{"compound": "SrScAgTe3", "space_group": "No. 11", "method": "MS2", "remark": "doubtful: it includes the strain energy of another functional's geometry", "heat of formation [eV per atom]": -1.20}
{"compound": "Hf2C", "space_group": "No. 166", "method": "HSE06", "remark": "doubtful: it includes the strain energy of another functional's geometry", "heat of formation [eV per atom]": -0.77}
{"compound": "Zr2Ti2Si3GeTe4", "space_group": "No. 42", "method": "PBEsol", "heat of formation [eV per atom]": -0.77}
{"compound": "LaTa2Fe3", "space_group": "No. 123", "method": "PBEsol", "heat of formation [eV per atom]": -0.04}
{"compound": "AgNbS3", "space_group": "No. 63", "method": "LDA", "remark": "doubtful: it includes the strain energy of another functional's geometry", "heat of formation [eV per atom]": -0.88}
{"compound": "BaMgH4", "space_group": "No. 63", "method": "r2SCAN+SOC", "heat of formation [eV per atom]": -0.50}
{"compound": "YLuInSc3Pd6", "space_group": "No. 44", "method": "vdW-DF-cx", "remark": "doubtful: it includes the strain energy of another functional's geometry", "heat of formation [eV per atom]": -0.84}
{"compound": "Cs2P3", "space_group": "No. 69", "method": "HSE06", "heat of formation [eV per atom]": -0.51}